* Al₃CuNiCo in P4mm: PET-OMat-S (machine-learned potential) cell volume per atom 12 Å3/atom
* Mg₆SiO₈ in P6₃mc: PBEsol formation enthalpy -2.2 eV atom⁻¹
* WVO₅ in I4mm: r2SCAN cell volume per atom 17 Å3/atom
* Ru2PtNiGe4 in Pm: PBEsol (remark: doubtful: it includes the strain energy of another functional's geometry) formation enthalpy -0.4 eV atom⁻¹
* Ag₉InGeBi in P3m1: PBE cell volume per atom 19 Å3/atom
* Li4Cl3Br in Cmmm: PBE formation enthalpy -1.8 eV atom⁻¹
* V₄TaSc in F4̄3m: PET-OMat-S (machine-learned potential) formation enthalpy 0.1 eV atom⁻¹
* Pd2GeSi in P21: r2SCAN+rVV10 cell volume per atom 15 Å3/atom
* ordered Si₀.₅Ge₀.₅ in P6̄m2, -1% biaxial strain in the (10-10) plane: LDA cell volume per atom 20 Å3/atom
* Ga2SeS in P-6m2: LDA cell volume per atom 22 Å3/atom
* ordered Hf₀.₁₂₅Ti₀.₈₇₅Si in Pm, -0.5% uniaxial strain along [010]: r2SCAN longest Hf–neighbour distance in the first coordination sphere 2.826 angstrom, mean strain normal to the load axis 0.155 %
* MnNi₆O₈ in R3̄m: PBEsol+U magnetization M 0.2 Bohr magnetons per atom
* ZrTiN2 in P4/mmm, +3% uniaxial strain along [001]: PBE frequency of the lowest Γ-point optical mode (negative values denote imaginary frequencies) 211.5 1/cm
* InAgS₂ in R3m: PBEsol structural energy difference relative to the I4̄2d form 57.52 meV per atom
* PtCoNi2Si4 in Pm, -0.8% uniaxial strain along [010]: PBEsol cell volume per atom 12 Å3/atom
* NbAu in P4/nmm: r2SCAN average distance from each atom to its closest neighbor 2.842 angstrom, a-axis lattice constant 3.400 angstrom, lattice constant c 12.29 angstrom, average distance from the Au site to its first coordination shell 2.964 angstrom